We ran rev-vdW-DF2 on CCHCHCHC adsorbed on Co(0001) and found that its total net Bader charge summed over the adsorbate atoms is -0.92 e, its work-function difference between the surface with and without the adsorbate, one adsorbate per 0.85 nm² is -0.66 eV and its highest unscaled harmonic adsorbate frequency ω_max is 3080 cm^-1.

When TiI4 on the 2×1 Si(100) surface, each dimer half OH- and half H-terminated, with the OH ends all on one side of the row (adsorbed without dissociation, 0.85/nm²) is calculated with r²SCAN+rVV10, the q_ads (Bader, net) is 0.02 e and the adsorption-induced vacuum level shift is 0.68 eV.

We ran r²SCAN+rVV10 on atomic F adsorbed on fluorinated monoclinic ZrO2(001), with 7.5 bridging F per nm² (coverage 0.93 per nm²) and found that its q_ads (Bader, net) is -0.66 e, its adsorption-induced vacuum level shift is 0.38 eV and its absolute Hirshfeld spin moment of the adsorbate is 0.06 Bohr magnetons.

When CH4 adsorbed on hydroxylated monoclinic HfO2(-111), with 2.3 terminal OH and 2.3 bridging OH per nm² (coverage 0.76 per nm², intact) is calculated with r²SCAN+rVV10, the q_ads (Bader, net) is 0.00 e and the adsorption-induced vacuum level shift is -0.09 eV.

When NH adsorbed on Ru(0001) is calculated with rev-vdW-DF2, the total net Bader charge summed over the adsorbate atoms is -0.64 e, the work-function difference between the surface with and without the adsorbate, one adsorbate per 1.02 nm² is -0.31 eV and the highest unscaled harmonic adsorbate frequency ω_max is 3351 cm^-1.

When atomic N adsorbed on Si-terminated ZrSi2(021) (axes c < a < b) is calculated with rev-vdW-DF2, the total net Bader charge summed over the adsorbate atoms is -2.08 e, the work-function difference between the surface with and without the adsorbate, one adsorbate per 0.92 nm² is -0.14 eV and the highest unscaled harmonic adsorbate frequency ω_max is 736 cm^-1.

When SiH2I2 on clean NiAl(110) (adsorbed without dissociation, 1.08/nm²) is calculated with r²SCAN+rVV10 (remark: partly dissociated, with a bond stretched by over 18%), the q_ads (Bader, net) is -0.58 e and the ΔWF on adsorption is -0.60 eV.

We ran rev-vdW-DF2 on Ta((CH3)3CN)(HN(CH3)2)(NH2) adsorbed on N-terminated ε-TaN(10-11) and found that its total net Bader charge summed over the adsorbate atoms is 0.04 e, its work-function difference between the surface with and without the adsorbate, one adsorbate per 1.96 nm² is -1.12 eV and its highest unscaled harmonic adsorbate frequency ω_max is 3402 cm^-1.